crystal  space group  case  theory  remark  result  observed
tetragonal Ta$_2$Si  I4/mcm  Pt-for-Si substitution, sublattice concentration 1/8  GGA-PBEsol  -  average DOS within approximately ±0.4 eV of the Fermi level 0.592 states/eV per atom  -
trigonal NbWSi$_3$C$_5$  P3m1  neutral Si monovacancy (site 3 of 3), supercell of 40 atoms  r²SCAN  -  average DOS within approximately ±0.4 eV of the Fermi level 0.307 states/eV per atom  -
tetragonal CoCu  P4/nmm  -  GGA-PBEsol  -  a 3.561 Å; lattice constant c 6.872 Å; D$_{calc}$ 9.335 g/cc; mean nearest-neighbour (NN) spacing 2.434 Å; smallest interatomic separation 2.393 Å  -
HfZrSbAs  P-6m2  -  HSE  -  average DOS within approximately ±0.2 eV of the Fermi level 0.214 states/eV per atom  -
monoclinic V$_5$Se$_8$  C2/m  neutral Se antisite on the vanadium site (site 1 of 3), supercell of 26 atoms  HSE  doubtful  cell spin magnetic moment 7.002 μB; largest on-site spin moment 1.992 μB  -
tetragonal ZrPd$_{14}$Bi  P4/mmm  neutral Pd monovacancy (site 3 of 5), 32 atoms per supercell, pure elements as reference  r2SCAN+D3(BJ)+SOC  doubtful: it includes the strain energy of another functional's geometry  defect formation enthalpy ΔH$_f$ 1.9 eV  -
tetragonal NiAu$_4$Zn$_3$  P4/mmm  neutral Au monovacancy (next to 6 Au, 4 Ni and 4 Zn), supercell of 32 atoms  HSE  -  average DOS within approximately ±0.4 eV of the Fermi level 0.291 states/eV per atom  -
orthorhombic IrWO$_5$  Amm2  F-for-O substitution (next to 2 Ir and 1 W), sublattice concentration 1/20  vdW-DF2  -  average DOS within approximately ±0.4 eV of the Fermi level 0.334 states/eV per atom  -
KAuCl2 (potassium gold chloride)  P63/mmc, No. 194  -  PET-OMAD-S (machine-learned potential)  -  V/N 37 Å³/atom  -
trigonal La$_3$FeGa$_3$Ge$_2$  P31m  -  r²SCAN  -  a 7.250 Å; lattice constant c 4.349 Å  -
MgPd2Zn  P4/mmm  (110) surface, 4.2 Å film  vdW-DF3-opt1  -  work function 4.4 eV  -
orthorhombic PbSnSeTe  Pmm2  -  r²SCAN  -  V/N 31 Å³/atom  -
tetragonal BaAuAl$_2$Ge  I4mm  neutral Ba monovacancy, 25 atoms per supercell, pure elements as reference  r²SCAN  -  defect formation enthalpy ΔH$_f$ 3.3 eV  -
β-Po (10-10) surface  -  slab thickness = 12.4 Å  HSE12  -  theoretical band gap E$_g$ 0.0 eV  bulk Po (β, simple rhombohedral, R-3m): band gap 0 eV (metallic, no gap)
tetragonal Nb$_2$Te  P4/nmm  I-for-Te substitution, sublattice concentration 1/8  PET-OMat-S (machine-learned potential)  doubtful: it includes the strain energy of another functional's geometry  substitutional energy 0.7 eV  -
In2Ga6Se7S  Cm  -  r2SCAN+D4  -  CBM effective mass 0.16 m_0  -
tetragonal Mo$_3$Pt$_2$Cu$_3$  P-4m2  Ga-for-Pt substitution (next to 8 Cu and 4 Mo), sublattice concentration 1/8  PET-OMAD-S (machine-learned potential)  -  substitutional energy 0.7 eV  -
trigonal HfP$_2$O$_6$F$_2$  P-3m1  2D sheet, thickness 1 layer  r2SCAN+D3(BJ)  -  cleavage energy 0.3 J/m^2  -
Rb2P3  Fmmm  neutral Rb vacancy (10-fold site), 30-atom cell  DD-r2SCANH  -  theoretical width of the largest electronic gap close to E$_F$ 0.903 eV; theoretical HOMO-LUMO gap 0.643 eV; cell spin magnetic moment 1 μB; largest on-site spin moment 0.111 μB  -
rhombohedral Cu$_3$VS$_3$Se  R3m  Cl-for-S substitution, sublattice concentration 1/12  PBE0  -  theoretical width of the largest electronic gap close to E$_F$ 2.352 eV; theoretical HOMO-LUMO gap 2.352 eV; cell spin magnetic moment 1 μB; largest on-site spin moment 1.028 μB  -
rhombohedral Zr$_2$AlN  R-3m  -  GGA-PBEsol  -  theoretical band gap E$_g$ 0.0 eV  -
tetragonal ZnAl  P4/nmm  -  DFT-LDA  doubtful  average DOS within approximately ±0.2 eV of the Fermi level 0.329 states/eV per atom; average v$_F$ 10.88 10⁵ m/s  -
cubic Fe$_3$Al  Fm-3m  -  DFT-LDA  -  average DOS within approximately ±0.4 eV of the Fermi level 1.161 states/eV per atom; electron spin polarization in an energy window around E$_F$ -20.18 %; largest on-site spin moment 2.315 μB  ordered moment 1.46 μB (D03, for Fe, Fe1 site)
Mn2Ge  P63/mmc  -  HSE  -  average DOS within approximately ±0.4 eV of the Fermi level 0.562 states/eV per atom; electron spin polarization in an energy window around E$_F$ -50.71 %; largest on-site spin moment 4.251 μB  -